At the PBEsol level, orthorhombic Fe-Pt-Cu compound FePt3Cu2 (Cmmm) shows a polycrystalline longitudinal sound velocity of 4.511 km/s, a speed of sound (shear waves, polycrystal) of 2.187 km/s and a Debye temperature (elastic) of 308.4 K.

At the PET-OMAD-S (machine-learned potential) level, monoclinic ordered Sn0.6Si0.3Ge0.1 (Cm) shows a polycrystalline longitudinal sound velocity of 4.025 km/s, a speed of sound (shear waves, polycrystal) of 2.152 km/s and a Debye temperature (elastic) of 234.8 K.

According to PBEsol, orthorhombic Nb-Ta-Mo compound NbTa7Mo (Imm2) has a polycrystalline longitudinal sound velocity of 4.443 km/s, a speed of sound (shear waves, polycrystal) of 2.138 km/s and a Debye temperature (elastic) of 276.4 K.

According to PBEsol, orthorhombic Sc-Ru-Ir compound Sc6Ru4Ir (Imm2) has a polycrystalline longitudinal sound velocity of 5.026 km/s, a speed of sound (shear waves, polycrystal) of 2.417 km/s and a Debye temperature (elastic) of 313.2 K.

At the PBEsol level, orthorhombic cobalt chromium phosphide (CoCrP2) (Pmc21) shows a polycrystalline longitudinal sound velocity of 7.789 km/s, a speed of sound (shear waves, polycrystal) of 4.549 km/s and a Debye temperature (elastic) of 665.8 K.

At the PBEsol level, monoclinic La8Bi2AsP3Te2 (C2/m) shows a polycrystalline longitudinal sound velocity of 4.159 km/s, a speed of sound (shear waves, polycrystal) of 2.341 km/s and a Debye temperature (elastic) of 248.7 K.

At the PET-OMat-S (machine-learned potential) level, NbMnIrAl (F-43m) shows a polycrystalline longitudinal sound velocity of 5.892 km/s, a speed of sound (shear waves, polycrystal) of 3.172 km/s and a Debye temperature (elastic) of 433.6 K.

According to PBEsol, CsKCdPbO4 (P2/m) has a polycrystalline longitudinal sound velocity of 4.170 km/s, a speed of sound (shear waves, polycrystal) of 2.135 km/s and a Debye temperature (elastic) of 278.3 K.

At the r2SCAN level, monoclinic Fe-Co-Pt compound Fe2Co3Pt2 (C2/m) (remark: doubtful: it relaxed to a cell whose proportions differ from the given one's by over 8%) shows a polycrystalline longitudinal sound velocity of 4.776 km/s, a speed of sound (shear waves, polycrystal) of 2.248 km/s and a Debye temperature (elastic) of 322.4 K.

According to PBEsol, La2Y2PtCu3 (Pmm2) has a polycrystalline longitudinal sound velocity of 3.569 km/s, a speed of sound (shear waves, polycrystal) of 1.644 km/s and a Debye temperature (elastic) of 195.1 K.

As measured, Nb0.5Ta0.5 (alloy, Im-3m) has a Debye temperature of 261 K. At the HSE06 level, TaNb (R-3m) shows a polycrystalline longitudinal sound velocity of 4.822 km/s, a speed of sound (shear waves, polycrystal) of 2.299 km/s and a Debye temperature (elastic) of 291.5 K.

According to PBEsol, orthorhombic chromium zirconium tantalum carbide (CrZrTaC3) (Imm2) has a polycrystalline longitudinal sound velocity of 7.269 km/s, a speed of sound (shear waves, polycrystal) of 4.279 km/s and a Debye temperature (elastic) of 638.4 K.

According to PBEsol, orthorhombic Mg-Ni compound MgNi5 (Cmmm) has a polycrystalline longitudinal sound velocity of 6.011 km/s, a speed of sound (shear waves, polycrystal) of 3.258 km/s and a Debye temperature (elastic) of 484.1 K.

At the HSE06 level, cubic perovskite KNbO3 shows a polycrystalline longitudinal sound velocity of 8.911 km/s, a speed of sound (shear waves, polycrystal) of 5.243 km/s and a Debye temperature (elastic) of 743.2 K.

According to PBEsol, orthorhombic ordered Ba0.5Sr0.5CaZnN2 (Amm2) has a polycrystalline longitudinal sound velocity of 4.965 km/s, a speed of sound (shear waves, polycrystal) of 2.608 km/s and a Debye temperature (elastic) of 330.1 K.

According to PET-OMat-S (machine-learned potential), helvite (Be3Mn4Si3O12S) (remark: not the ground state) has a polycrystalline longitudinal sound velocity of 7.367 km/s, a speed of sound (shear waves, polycrystal) of 3.765 km/s and a Debye temperature (elastic) of 536.3 K.

At the MACE-MPA-0+D3(BJ) (machine-learned potential) level, In2Ga2AlAs3Sb2 (Cm) shows a polycrystalline longitudinal sound velocity of 4.058 km/s, a speed of sound (shear waves, polycrystal) of 2.065 km/s and a Debye temperature (elastic) of 229.0 K.

At the r2SCAN level, monoclinic Fe-Pt-Pd-Ni compound FePt2Pd2Ni3 (P2/m) shows a polycrystalline longitudinal sound velocity of 4.960 km/s, a speed of sound (shear waves, polycrystal) of 2.609 km/s and a Debye temperature (elastic) of 365.9 K.

According to PBEsol, triclinic CsHg2TlTeSe3 (P1) has a polycrystalline longitudinal sound velocity of 1.889 km/s, a speed of sound (shear waves, polycrystal) of 1.037 km/s and a Debye temperature (elastic) of 105.2 K.

At the SevenNet-l3i5 (machine-learned potential) level, cubic SrSiS3 (Pm-3m) shows a polycrystalline longitudinal sound velocity of 5.777 km/s, a speed of sound (shear waves, polycrystal) of 3.289 km/s and a Debye temperature (elastic) of 395.8 K.

When AlN (P63mc) is measured, the longitudinal speed of sound is 10.79 km/s (ceramic, average over several tests, plate impact tests) and the transverse speed of sound is 6280 m/s (ceramic). When AlN (wurtzite, P63mc) is measured, the Debye temperature is 1150 K. According to PBEsol, rock-salt AlN has a polycrystalline longitudinal sound velocity of 11.76 km/s, a speed of sound (shear waves, polycrystal) of 7.460 km/s and a Debye temperature (elastic) of 1208 K.

At the PBEsol level, orthorhombic ordered Si0.25Ge0.75C (Amm2) shows a polycrystalline longitudinal sound velocity of 8.311 km/s, a speed of sound (shear waves, polycrystal) of 5.015 km/s and a Debye temperature (elastic) of 720.2 K.

At the PBEsol level, Hf5Zr3N8O4 (Imm2) (remark: doubtful: it relaxed to a cell whose proportions differ from the given one's by over 8%) shows a polycrystalline longitudinal sound velocity of 5.802 km/s, a speed of sound (shear waves, polycrystal) of 2.535 km/s and a Debye temperature (elastic) of 329.7 K.

At the PBEsol level, monoclinic indium gallium aluminum phosphide (InGa2Al3P6) (C2) shows a polycrystalline longitudinal sound velocity of 6.455 km/s, a speed of sound (shear waves, polycrystal) of 3.625 km/s and a Debye temperature (elastic) of 434.9 K.

According to PBEsol, monoclinic SrFeO2Cl (C2/m) (remark: not the ground state) has a polycrystalline longitudinal sound velocity of 4.777 km/s, a speed of sound (shear waves, polycrystal) of 2.408 km/s and a Debye temperature (elastic) of 311.1 K.

According to PBEsol, GaAlSb2 (Pmn21) has a polycrystalline longitudinal sound velocity of 4.345 km/s, a speed of sound (shear waves, polycrystal) of 2.462 km/s and a Debye temperature (elastic) of 265.8 K.

According to PBEsol, monoclinic lanthanum scandium titanium oxide (La2ScTiO6) (P21/c) has a polycrystalline longitudinal sound velocity of 6.659 km/s, a speed of sound (shear waves, polycrystal) of 3.472 km/s and a Debye temperature (elastic) of 497.2 K.

At the PBEsol+D3 level, cubic ordered Ba0.75Sr0.25Po (Pm-3m) shows a polycrystalline longitudinal sound velocity of 2.951 km/s, a speed of sound (shear waves, polycrystal) of 1.655 km/s and a Debye temperature (elastic) of 158.1 K.

According to r2SCAN, MnB3 (C2/m) has a polycrystalline longitudinal sound velocity of 10.16 km/s, a speed of sound (shear waves, polycrystal) of 6.266 km/s and a Debye temperature (elastic) of 1055 K.

According to PBEsol, HfZr7Au8In4 (Amm2) has a polycrystalline longitudinal sound velocity of 4.327 km/s, a speed of sound (shear waves, polycrystal) of 2.276 km/s and a Debye temperature (elastic) of 280.1 K.

At the PBEsol level, Zr4Pt4SnGeSi2 (Pm) shows a polycrystalline longitudinal sound velocity of 5.011 km/s, a speed of sound (shear waves, polycrystal) of 2.599 km/s and a Debye temperature (elastic) of 322.1 K.

At the PBEsol level, monoclinic Ti-Mn-Ir compound Ti5MnIr6 (P2/m) (remark: not the ground state) shows a polycrystalline longitudinal sound velocity of 5.133 km/s, a speed of sound (shear waves, polycrystal) of 2.638 km/s and a Debye temperature (elastic) of 361.8 K.